(0001)-oriented β-Si3N4 with surface concentrations of 6.0 × 10¹⁴ NH2/cm² and 6.0 × 10¹⁴ NH/cm², Cl atom (in Cl4H5HfN3Ta; bonded to Ta; Cl-Ta 2.42 Å; one of 3 alike) of the adsorbed product of the step Hf-N-H* + TaCl5 → Hf-N-TaCl4* + HCl (earlier: HfCl4 binds at N-H and loses Cl as HCl, then NH3 replaces the grafted group's Cl with NH2, releasing HCl (three times)), 0.67 nm⁻² coverage
functional: r²SCAN+rVV10
remark: the product may have lower forms
vertical offset Δz from the highest non-H atom of the pre-adsorption surface: 3.4 Å

O-covered Mo(110) (0.50 ML, threefold sites, 2×1), O atom (in C5O5W; bonded to C; O-C 1.13 Å) of reacted W(CO)6 (split into C5O5W (on Mo and O) and CO (on Mo)), 0.89 nm⁻² coverage
functional: r²SCAN+rVV10
remark: other products may be lower
vertical offset Δz from the highest non-H atom of the pre-adsorption surface: 3.3 Å

bare monoclinic-phase HfO2 (001) substrate, F atom (in F5W; bonded to W, and to Hf of the surface; F-W 1.93 Å, F-surface Hf 2.39 Å) of reacted WF6 (split into F5OW (with O from the slab, on Hf) and F (on Hf)), 0.95 nm⁻² coverage
functional: r²SCAN+rVV10
remark: the surface is metastable, as it has a lower form; other products may be lower
vertical offset Δz from the highest non-H atom of the pre-adsorption surface: 0.6 Å

clean RuAl(110) slab, O atom (in C4O4W; bonded to C, and to Ru of the surface; O-C 1.22 Å, O-surface Ru 2.27 Å) of reacted W(CO)6 (split into C4O4W (on Al and Ru) and 2 × CO (on Ru)), 1.00 nm⁻² coverage
functional: r²SCAN+rVV10
remark: other products may be lower
vertical offset Δz from the highest non-H atom of the pre-adsorption surface: 2.2 Å

bare W(110), C atom (in C8H10O2Ru; bonded to O and Ru, and to 3 W of the surface; C-O 1.31 Å, C-Ru 2.03 Å, C-surface W 2.19 to 2.33 Å) of reacted tricarbonyl(2,3-dimethylbutadiene)ruthenium (split into C8H10O2Ru (on W) and CO (on W)), coverage 0.88 per nm²
functional: r²SCAN+rVV10
remark: other products may be lower
vertical offset Δz from the highest non-H atom of the pre-adsorption surface: 1.6 Å

OH-terminated amorphous Al2O3 (7.2 OH nm⁻²), Cl atom (bonded to Sn; Cl-Sn 2.39 Å; one of 2 alike) of intact adsorbed SnCl4, 0.90 nm⁻² coverage
functional: r²SCAN+rVV10
remark: one small patch, and a learned potential made the glass; the surface is metastable, as it has a lower form
vertical offset Δz from the highest non-H atom of the pre-adsorption surface: 0.2 Å

clean TiN(100) slab, N atom (bonded to 2 C and Zr, and to Ti of the surface; N-C 1.46 Å, N-Zr 2.20 Å, N-surface Ti 2.27 Å) of intact adsorbed ZrCp(NMe2)3, 0.86 nm⁻² coverage
functional: r²SCAN+rVV10
vertical offset Δz from the highest non-H atom of the pre-adsorption surface: 2.2 Å

bare, unpassivated (001) surface of the C54 polymorph of TiSi2, F atom (in C4F5; bonded to C; F-C 1.33 Å) of reacted octafluorocyclobutane (split into F (on Ti), C4F5 (on Ti) and 2 × F (on Si and Ti)), 0.64 nm⁻² coverage
functional: r²SCAN+rVV10
remark: the thin slab distorts; the surface is metastable, as it has a lower form; other products may be lower
vertical offset Δz from the highest non-H atom of the pre-adsorption surface: 3.0 Å